{"formula": "stannite CZGeS", "xc": "PET-OMat-S (machine-learned potential)", "energy of formation [eV/atom]": -0.46}
{"formula": "Hf4ZrC4", "sg": "I4/m", "xc": "LDA", "remark": "doubtful: it includes the strain energy of another functional's geometry", "energy of formation [eV/atom]": -0.95}
{"formula": "Pb2MgCaP4", "sg": "I-4", "xc": "r²SCAN", "energy of formation [eV/atom]": -0.27}
{"formula": "Sn2WS4Se2", "sg": "P1", "case": "P1 site ordering", "xc": "rVV10", "energy of formation [eV/atom]": -0.46}
{"formula": "AuCaAs", "sg": "P4/nmm", "xc": "GGA-PBEsol", "energy of formation [eV/atom]": -0.73}
{"formula": "Cu2BeSiTeSe3", "sg": "P1", "case": "ordered P1 structure with 50% unlike-atom pairs", "xc": "r²SCAN", "remark": "doubtful: it includes the strain energy of another functional's geometry", "energy of formation [eV/atom]": -0.30}
{"formula": "Ni6PtFe5", "sg": "Immm", "xc": "r²SCAN", "remark": "doubtful: it includes the strain energy of another functional's geometry", "energy of formation [eV/atom]": -0.13}
{"formula": "AgGe", "sg": "P6/mmm", "xc": "WC", "remark": "doubtful: it includes the strain energy of another functional's geometry", "energy of formation [eV/atom]": 0.35}